compound & symmetry & system & theory & remark & surface energy [J/m²] \\
\hline
Sc5Ir4Ga & P4/mmm, no. 123 & (1 1 0) surface plane, 9.1 Å film & LDA & doubtful: it includes the strain energy of another functional's geometry & 2.0 \\
Ni2AuIn & I-4m2 & (100) surface, 7.6 Å film & LDA & doubtful: it includes the strain energy of another functional's geometry & 2.0 \\
Ru3Co2 & P-3m1, no. 164 & (10-10) surface plane, 6.8 Å film & HSE06 & doubtful: it includes the strain energy of another functional's geometry & 2.3 \\
Ti3MoRh2 & P4/mmm, no. 123 & (1 1 0) surface plane, 4.4 Å film & r2SCAN & - & 2.2 \\
RhPt & R-3m, no. 166 & (10-11) surface plane, 4.7 Å film & r2SCAN+SOC & doubtful: it includes the strain energy of another functional's geometry & 2.1 \\
Hg2Zn2S3Se & Cm, no. 8 & (0 1 0) surface plane, 4.0 Å film & PBEsol & - & 0.2 \\
AgCu6 & Immm, no. 71 & (1 1 0) surface plane, 8.4 Å film & LDA & doubtful: it includes the strain energy of another functional's geometry & 1.6 \\
Y4AuAl3 & P4/mmm, no. 123 & (1 1 0) surface plane, 5.0 Å film & PET-MAD-S 1.6 (machine-learned potential) & - & 1.1 \\